DFT results

CaSrSb<sub>4</sub> (No. 2) ((001) plane strained biaxially by +1%, remaining dimensions unchanged) was studied in r²SCAN (remark: without LO-TO splitting), where its ω<sub>max</sub>(Γ) equals 168 cm^-1.

Within MACE-MPA-0 (machine-learned potential), CoTaGe (No. 129) is found to have a compression modulus of 196 GPa.

Within r²SCAN, Ga<sub>3</sub>InPSb<sub>3</sub> (No. 156) (+2% [0001] uniaxial strain) is found to have a mean lateral strain ε<sub>lat</sub> of -0.353 %.

Within GGA-PBEsol, Na<sub>2</sub>HOBr (No. 11) is found to have a modulus of rigidity (Hill average) of 11.79 GPa, a Hill Young's modulus E<sub>H</sub> of 30.77 GPa, a highest phonon frequency at q = 0 for the cell used in the calculation of 3610 cm^-1, a Poisson's ratio (Voigt–Reuss–Hill average) of 0.305, a polycrystalline longitudinal sound velocity of 3.822 km/s and a polycrystalline transverse sound velocity of 2.025 km/s.

Within GGA-PBEsol, LuSc3S4F4 (I4mm) (+0.75% biaxial strain in the (110) plane) is found to have a V/N of 13.9 Å^3/atom.

Ta5V (P4/mmm) was studied in GGA-PBEsol, where its V/N equals 16.9 Å^3/atom.

Within HSE, Sn<sub>5</sub>SiGe<sub>2</sub> (No. 8) is found to have a mixing energy relative to Si<sub>3</sub>Ge and Sn<sub>3</sub>Ge in the C2/m structure of 26.22 meV per atom.

Within r²SCAN, Cu3TaSe3Te (R3m) is found to have a harmonic average of the effective mass of holes over crystal directions of 0.546 mₑ.

Within GGA-PBEsol, Cu<sub>7</sub>Si (No. 225) (uniaxial [110] strain of +1%, laterally clamped) (remark: without LO-TO splitting) is found to have an ω<sub>max</sub>(Γ) of 284 cm^-1.

Nb<sub>2</sub>Ta (No. 63) was studied in GGA-PBEsol, where its compression modulus equals 191 GPa.

2H-WTe<sub>2</sub> (ε<sub>biax</sub> = +0.8% in the (0001) plane) was studied in HSE, where its theoretical minimum vertical band gap equals 1.245 eV.

Within MACE-MPA-0+D3(BJ) (machine-learned potential), double perovskite NbLuBa<sub>2</sub>O<sub>6</sub> is found to have a lowest Γ-point phonon frequency excluding acoustic modes (imaginary reported as negative) of -44.51 cm^-1.

Within r²SCAN, IrW (No. 123) is found to have a Debye temperature (elastic) of 422.8 K.

Within r²SCAN+D3(BJ), GaAuTe<sub>2</sub> (No. 122) is found to have a V/N of 29.5 Å^3/atom.

Within N12, Sn<sub>6</sub>Cu<sub>3</sub>NiCo<sub>2</sub> (No. 148) (external pressure of 16 GPa) is found to have a theoretical bandgap energy of 0.00 eV.

Within GGA-PBEsol, HfSn3O8 (P2/m) is found to have a theoretical minimum vertical band gap of 1.583 eV.